First-principles data

## a-Si$_3$N$_4$ surface bearing 4.3 NH$_2$ groups and 4.3 NH groups per nm², reaction Mo(cht)(CO)3 → Mo(cht)(CO)2* + CO (Mo(cht)(CO)3 = tricarbonyl(cycloheptatriene)molybdenum), at a gas pressure of 10 Pa, in a 1.16 nm² simulation cell
transition-state theory on HSE06-D3(BJ)//r²SCAN+rVV10 results
remark: r2SCAN+rVV10 missed its lab check on sticking probabilities; its edge-sharing tetrahedra may be unusually reactive; one patch of a glass that a learned potential made; the slab has a lower form
log10 of the net rate per site in s⁻¹ at 150 °C, for this reaction in the absence of competing ones: -8.3
log10 of the net rate per site in s⁻¹ at 250 °C, for this reaction in the absence of competing ones: -7.1
log10 of the net rate per site in s⁻¹ at 350 °C, for this reaction in the absence of competing ones: -6.2
log10 of the net rate per site in s⁻¹ at 450 °C, for this reaction in the absence of competing ones: -5.5

## amorphous SiO2 with 4.1 OH per nm², carrying the product of Ru(chd)(CO)3 → Ru(chd)(CO)2* + CO, reaction Ru(chd)(CO)2* + H2 → Ru(chd)(CO)(H2)* + CO (with the co-reactant's H-H bond parted), at a gas pressure of 10 Pa, in a 1.45 nm² simulation cell
transition-state theory on rev-vdW-DF2//r²SCAN+rVV10 results
remark: not checked against measurements; a higher saddle may lie on the way; one patch of a glass that a learned potential made; the precursor's own reaction is doubtful; the slab has a lower form
log10 of the net rate per site in s⁻¹ at 150 °C, for this reaction in the absence of competing ones: -14.2
log10 of the net rate per site in s⁻¹ at 250 °C, for this reaction in the absence of competing ones: -10.9
log10 of the net rate per site in s⁻¹ at 350 °C, for this reaction in the absence of competing ones: -8.6
log10 of the net rate per site in s⁻¹ at 450 °C, for this reaction in the absence of competing ones: -6.9

## OH-terminated amorphous Al$_2$O$_3$ (7.2 OH nm⁻²), reaction O-H* + Ru(tmm)(CO)3 → O-Ru(CO)3(tmm·H)* (Ru(tmm)(CO)3 = tricarbonyl(trimethylenemethane)ruthenium) at a full inhibitor layer of aniline (bound by aniline + OH* → C6H6N* + H2O; 4.5 per nm²), less one molecule per cell,, at a gas pressure of 10 Pa, in a 1.11 nm² simulation cell
transition-state theory on r²SCAN+rVV10 results
remark: not checked against measurements; a surface atom is drawn up, over an unknown barrier; from a constrained structure, not a true saddle; one patch of a glass that a learned potential made; the final products' energy is unknown; the slab has a lower form; with estimated vibrations
log10 of the net rate per site in s⁻¹ at 150 °C, for this reaction in the absence of competing ones: -39.9
log10 of the net rate per site in s⁻¹ at 250 °C, for this reaction in the absence of competing ones: -32.6
log10 of the net rate per site in s⁻¹ at 350 °C, for this reaction in the absence of competing ones: -27.6

## bare Ru(0001) slab, reaction RuO4 → RuO3* + O* at a full inhibitor layer of iodoethane (bound by EtI → C2H4* + I* + ½ H2; 2.5 per nm²), at a gas pressure of 10 Pa, in a 1.57 nm² simulation cell
transition-state theory on r²SCAN+rVV10 results
remark: not checked against measurements; from a constrained structure, not a true saddle; the inhibitors move aside, over an unknown barrier; with estimated vibrations
log10 of the net rate per site in s⁻¹ at 150 °C, for this reaction in the absence of competing ones: 4.3
log10 of the net rate per site in s⁻¹ at 250 °C, for this reaction in the absence of competing ones: 4.3
log10 of the net rate per site in s⁻¹ at 350 °C, for this reaction in the absence of competing ones: 4.2

## bare W(110), reaction C4H12NSi* + H2 → C4H13NSi + H* at a full inhibitor layer of bis(dimethylamino)dimethylsilane (bound by SiMe2(NMe2)2 → SiC4H12N* + C2H6N*; 1.3 per nm²), 1.48 nm² cell, gas at 10 Pa
transition-state theory on r²SCAN+rVV10 results
remark: this method missed its lab check on layers' densities and losses; the adsorbed product is no minimum; the loss may only thin the layer; the products lie above the transition state; the saddle covers only an earlier part of the step; the saddle may be that of another motion
log10 of the net rate per site in s⁻¹ at 150 °C, for this reaction in the absence of competing ones: -13.3
log10 of the net rate per site in s⁻¹ at 250 °C, for this reaction in the absence of competing ones: -6.9
log10 of the net rate per site in s⁻¹ at 350 °C, for this reaction in the absence of competing ones: -2.9
log10 of the net rate per site in s⁻¹ at 450 °C, for this reaction in the absence of competing ones: -1.1